First-principles data

[r²SCAN+rVV10] Si(100)(2×1) with two F atoms per dimer (one on each Si), etch step CF3(g) → CF3 (on the site's neighbour Si), with none of the surface's bonds parted (the first reaction of CF3• near the Si-Si back bond of (*Si)2(*SiF)SiF), periodic slab with a lateral area of 1.18 nm²: bond length d_Si–C in the product for the bond formed in the reaction = 2.00 angstrom
[ωB97M-V//r²SCAN+rVV10] CoCp2 adsorbed on Si0.5Ge0.5(100), with OH on each dimer's Si and H on its Ge, on alternate sides of the row, molecular adsorption, coverage 0.82 nm⁻² (remark: not checked against measurements; one random arrangement of the alloy): binding energy to the surface (negative if bound) = -0.81 eV
[r²SCAN+rVV10//rev-vdW-DF2] dissociation of adsorbed H2O into OH* and H* on the Ru/Si-terminated (110) surface of CsCl-type RuSi at an O precoverage of 13.4 nm⁻², simulation cell of 0.97 nm² in the surface plane (remark: the same calculation in rev-vdW-DF2 missed its lab check on clean surfaces' barriers; the layer has a lower arrangement that the search missed; the surface itself rearranges; the layer rearranges into a higher form than its reference, and a lower one may exist; may include a further rebuilding of the surface): transition-state energy relative to that on the clean surface, both referenced to the gas phase = -0.44 eV
[r²SCAN with HSE06 band edges + a polaron self-interaction correction] rhombohedral barium titanium oxide, Ta_Ti defect (remark: spin-orbit coupling matters here, and is left out; less sure for a partly filled d or f shell; the host's gap is unsure; this method missed its lab check): charge-state transition level (+/0) referenced to the VBM = 3.53 eV, charge-state transition level (+/0) under the CBM = 0.43 eV
[HSE] ordered Sc0.125Al0.875N (Cm, No. 8), Ag_Al defect, chemically ordered alloy, 2a site, 4 N neighbors, mean bond length 1.91 Å (remark: less sure for a partly filled d or f shell; the host's gap may be too narrow): charge-state transition level (+/0) referenced to the VBM = 0.78 eV, charge-state transition level (+/0) under the CBM = 4.56 eV, charge-state transition level (0/-) referenced to the VBM = 1.53 eV, charge-state transition level (0/-) under the CBM = 3.82 eV, charge-state transition level (-/2-) referenced to the VBM = 2.25 eV, charge-state transition level (-/2-) under the CBM = 3.10 eV
[PBE0-D3(BJ)/SMD//B3LYP-D4 with no outer waters] aqueous conversion of [Ta(C2O4)3(H2O)2]⁻ (dodecahedral, singlet, ligand bound by 6 carboxyl O) to [Ta(C2HO4)(C2O4)2(OH)]⁻ (pentagonal bipyramidal, singlet, ligand bound by 6 carboxyl O, protonated at carboxyl O), balanced by liquid water; ligand, in any protonation state: oxalate (remark: not checked against measurements): standard free energy change ΔG° at 25 °C = -14.6 kJ mol⁻¹
[r²SCAN+rVV10 on r²SCAN geometries] rhodium interstitial in amorphous ZrSiO4, in charge state +3, EF = (E_VBM + E_CBM)/2, averaged over the most favourable site per cell (remark: not checked against measurements; a learned potential made the glass): dissolution energy relative to bulk Rh = 3.20 eV, solution energy relative to an isolated Rh atom = -2.59 eV
[r²SCAN with HSE06 band edges + a polaron self-interaction correction] rhombohedral lanthanum aluminum oxide, Y_Al defect, at the chemical-potential limit giving the lowest formation energy, Δμ(Y) = -1.25 eV, Δμ(Al) = -0.43 eV (elemental references) (remark: not checked against measurements): formation energy in the +1 charge state with the Fermi level at the valence band maximum = 1.99 eV
[HISS] O_i in a-In-Ga-O (In:Ga = 1:2), per-site values, averaged (remark: a learned potential made the glass; not checked against measurements; it may sooner change its charge at some sites; a lower hop is often missed): lowest single-hop barrier (charge -2, the spare oxide ion moves on) = 1.16 eV
[HSE] α-aluminium oxide, Au_i defect, in the lowest-energy configuration along its migration path (remark: not checked against measurements): minimum eigenvalue of the elastic dipole tensor P(q = +1), electron chemical potential at the VBM (positive for a defect that expands the host) = 29.3 eV, intermediate principal value of the force dipole tensor (elastic dipole, positive for dilation of the crystal) in the +1 charge state, EF at the valence band top = 33.5 eV, elastic dipole tensor, max. principal value (q = +1, EF at VBM, > 0 for expansion) = 51.8 eV
[GGA-PBEsol] co-substituted orthorhombic ZrO2 (space group Pbcn, No. 60) with 6.25% Sc occupancy of the cation sites and 3.12% Cl occupancy of the anion sites, 0 GPa, Zr30Sc2O62Cl2 quasirandom supercell, single configuration (remark: not checked against measurements): ΔE relative to the polar Pca2_1 phase = 71.8 meV per formula unit
[r²SCAN+rVV10] one Ar atom on free-standing monolayer h-BN with a 16-atom hole (four rings, fused as in pyrene) whose 10 rim atoms each carry one H, the relaxed defect's two sides differ, and one is called the upper, in its physisorption well on the way in from above: height above the sheet's mid-plane = -0.63 angstrom, lateral dist. to defect center = 0.71 angstrom, Bader charge on Ar = 0.00 e, smallest separation between the guest argon and any hydrogen atom of the host sheet = 2.98 angstrom, maximum displacement d_max of any atom in the sheet = 0.04 angstrom, total magnetization = 0.00 Bohr magnetons